Within r²SCAN with independent particles and G0W0's gap, at 589 nm, Ga1 In1 S3 (Cmc2₁) (gap: G0W0, wavelength: 589, thickness: 500) is found to have an index of refraction at λ = 589 nm (if hν is below the direct bandgap) of 2.54 and an optical birefringence at λ = 589 nm (provided ħω is below the direct bandgap) of 0.102.
Within r²SCAN with independent particles and HSE06's gap, at 589 nm, Cd1 Hf1 Li2 Mg1 O5 (C2) (gap: HSE06, wavelength: 589, thickness: 500) is found to have an index of refraction at λ = 589 nm (if hν is below the direct bandgap) of 1.93 and an optical birefringence at λ = 589 nm (provided ħω is below the direct bandgap) of 0.024.